## Cu2MgSiTe3S in Cm, carriers: electrons
PBEsol, with HSE06's band energies results
electron mobility along the highest-mobility axis (full matrix elements): 390 cm²/Vs
n-type weighted mobility μn(md*/m0)^(3/2): 110 cm²/Vs
electron momentum scattering time: 68 fs
magnitude of the Seebeck coefficient at an electron concentration of 10¹⁸ cm⁻³ in that model: 350 μV K⁻¹
acoustic phonon contribution to electron resistivity (to the nearest 5%): 5 %
electron density-of-states effective mass (HSE06): 0.46 mₑ

## Sr3Si2As4 in No. 15, carriers: electrons
PBEsol, with HSE06's band energies results
electron mobility along the highest-mobility axis (full matrix elements): 140 cm²/Vs
n-type weighted mobility μn(md*/m0)^(3/2): 41 cm²/Vs
electron momentum scattering time: 20 fs
magnitude of the Seebeck coefficient at an electron concentration of 10¹⁸ cm⁻³ in that model: 410 μV K⁻¹
acoustic phonon contribution to electron resistivity (to the nearest 5%): 5 %
electron density-of-states effective mass (HSE06): 0.60 mₑ